When BaKP [#216] is calculated with GGA-PBEsol, the modulus of rigidity (Hill average) is 12.36 GPa, the Hill-averaged Young's modulus is 32.07 GPa, the elastic stiffness c11 is 50.09 GPa, the elastic stiffness c12 is 14.48 GPa and the elastic stiffness c44 is 9.65 GPa.
We ran r²SCAN on Ba<sub>3</sub>O<sub>9</sub>Ti<sub>2</sub>Zr [#38] and found that its electron effective mass m* is 0.70 m_e.